Computed values

rocksalt (RS) GaN supercell with 12.5 substitutional Zn atoms per 100 cation sites and 4.17 compensating vacancies per 100 N sites, stress-free, one quasi-random Ga42Zn6N46 cell by HSE06 on r2SCAN+rVV10 geometries (remark: this method missed its lab check) => theoretical VBM–CBM gap (counting any defect levels) 1.99 eV